First-principles data

At the harmonic transition-state theory on rev-vdW-DF2 level, *Al(C$_{2}$H$_{5}$)$_{2}$Cl → *Al(C$_{2}$H$_{5}$)$_{2}$ + *Cl on theta-CuAl$_{2}$(001) (Al-terminated) (remark: this method missed its lab check on barriers) shows a log₁₀ of the forward rate constant k$_{f}$ (s⁻¹) at 200 °C of 9.1, a log₁₀ of the forward rate constant k$_{f}$ (s⁻¹) at 300 °C of 9.7, a log₁₀ of the forward rate constant k$_{f}$ (s⁻¹) at 400 °C of 10.0, a log10 of the reverse reaction rate per site in s⁻¹ at unit coverages and 300 °C of 12.5 and a base-10 logarithm of the reactive sticking coefficient at 300 °C of 0.0. At the r2SCAN-D4//ωB97X-D3(BJ) level, gaseous BiMe2 (name: dimethylbismuth) (remark: not checked against measurements) shows a vertical ionization energy of 7.28 eV, a vertical EA of 0.69 eV, an adiabatic electron affinity of 0.81 eV and a vertical detachment energy (VDE) of the anion of 0.78 eV. According to PBE0-D3(BJ) on r2SCAN+rVV10 geometries, the reaction Si-CH3 + H2 → Si-H + CH4 of one molecule with one Si-CH3 bond in organosilicate glass (SiCOH) with two methyl groups to three Si (modelled as Si27C18O45H54) (at one 1.84 Å bond picked for a low transition state, with the attacked Si bonded to 3 O and 1 C, and the leaving C to 3 H and 1 Si at angles of 110°, 111° and 112° to the bond) (remark: the glass is a bond-switching model) has a calculated supercell bandgap at the Γ point prior to insertion of the molecule of 7.88 eV, a calculated supercell band gap at Γ with the unreacted molecule nearby of 7.92 eV, a calculated HOMO–LUMO gap of the transition-state cell at Γ of 6.32 eV and a calculated cell bandgap at the Γ point after the reaction of 7.92 eV. According to HSE06 (partly with r2SCAN force constants) + T-matrix and Boltzmann transport, C at an interstitial site in wurtzite aluminum nitride (charge state +2, free-carrier scattering neglected, directionally averaged) (remark: the same calculation in r2SCAN missed its lab check on dopants that give free carriers; the defect's scattering is probably a little low; from a small supercell, whose images affect the defect strongly; rough, as a distortion around the defect is nearly unstable) has a defect concentration n$_{d}$ that lowers κ$_{L}$ by 10% at room temperature of 2.1e+18 per cm³ and a defect concentration n$_{d}$ that lowers κ$_{L}$ by 50% at room temperature of 3.1e+19 per cm³. At the PBEsol level, polar orthorhombic (Pca21) Hf0.5Zr0.5O2 with Gd on 6.25% of the cation sites and compensating vacancies on 1.56% of the O sites (clamped to the polar phase's (001) plane at -2% biaxial strain, in its own lowest orientation, one quasi-random Hf15Zr15Gd2O63 cell) (remark: not checked against measurements) shows a pseudocubic lattice parameter, shortest axis of 4.951 Å, a middle pseudocubic lattice parameter of 5.154 Å and a longest pseudocubic lattice parameter of 5.281 Å. According to ωB97M-V//ωB97X-D3(BJ), the gas-phase dissociation Hf(NMe2)2(OH)⁻ → Hf(NMe2)(OH)⁻ + NMe2 (remark: not checked against measurements) has a dissociation energy at 0 K of 3.84 eV. At the HSE06 level, a near-interface H_i at the GaN(0001)/pseudomorphic Al$_{0.25}$Ga$_{0.75}$N interface (Ga-polar (0001) GaN/Al$_{0.25}$Ga$_{0.75}$N interface #1, site 5.3 Å into GaN, 1-fold coordinated to N at q = +1, 3-fold to Ga at q = -1) (remark: one site in one model; shallow levels aren't counted) shows a most stable defect charge state with the Fermi energy at the valence-band maximum of GaN of 1 e and an equilibrium charge state with E$_{F}$ at the conduction band edge of GaN of -1 e. At the r2SCAN on HSE06 geometries level, a N-on-O substitution in alpha-quartz germania in P3$_{1}$21, No. 152 (charge +1, spin 1, about C1 symmetry, nucleus: O with 2 Ge at 1.72 to 1.77 Å, 2.79 Å from the atom with the most spin) (remark: a lower, rearranged state exists) shows a ¹⁷O quadrupole coupling constant of -7.16 MHz and a ∫(ρ↑ − ρ↓) dV over the atom's Voronoi cell of 0.055 electrons. According to r2SCAN on HSE06 geometries, an O–Si defect pair (O$_{i}$–Si$_{Hf}$) in baddeleyite-type hafnia (charge -1, spin 1/2, about C1 symmetry, nucleus: O with 3 Hf at 2.09 to 2.15 Å, 4.45 Å from the atom with the most spin) (remark: this charge is never the stable one) has a ¹⁷O quadrupole coupling constant of 0.99 MHz and a ∫(ρ↑ − ρ↓) dV over the atom's Voronoi cell of 0.017 electrons. According to r2SCAN+rVV10, the etch step HF(g) → F (on 1 Al) + H (on 1 O) (HF splitting its H-F bond, starting over Al and O) on amorphous Al$_{2}$O$_{3}$ with a surface OH concentration of 7.2 × 10¹⁴ cm⁻² (1.11 nm² supercell) (remark: not checked against measurements; one patch of a glass that a learned potential made; the surface is metastable, as it has a lower form) has an adsorption energy before reaction (negative if bound) of -0.99 eV, a ΔE$_{rxn}$ (separated reactants → product) of -1.06 eV and an E(lowest product found) − E(separated reactants) for the same dissociation (product bonding may differ from the equation) of -1.33 eV. At the transition-state theory on optB88-vdW//r2SCAN+rVV10 level, the reaction [C4H10O3P]* + Ru(tmm)(CO)3 → [C4H10O3P]Ru(tmm)(CO)2* + CO (Ru(tmm)(CO)3 = tricarbonyl(trimethylenemethane)ruthenium) at a full inhibitor layer of butylphosphonic acid (bound by BuPO3H2 + OH* → PC4H10O3* + H2O; 3.4 per nm²), less one molecule per cell, on a-SiO$_{2}$ with an OH site density of 4.1 sites/nm² (1.45 nm² slab cell, gas phase at 10 Pa) (remark: not checked against measurements; an unconfirmed saddle; one patch of a glass that a learned potential made; the slab has a lower form; with estimated vibrations) shows an Arrhenius activation energy referenced to the adsorbed state at 250 °C of 1.58 eV, a decadic logarithm of the rate coefficient in s⁻¹ for reaction out of the adsorbed state at 250 °C of -3.3, a decadic logarithm of the reverse reaction rate constant, k in s⁻¹, at 250 °C of 8.4 and a log10 γ (γ = reaction probability per collision) at 250 °C of -12.8. According to ωB97M-V//ωB97X-D3(BJ), V⁻ production from gas-phase VI by electron attachment with I atom loss (remark: not checked against measurements; includes a large, rough spin-orbit shift) has a minimum energy thermochemically required for the reaction at 0 K of 2.44 eV.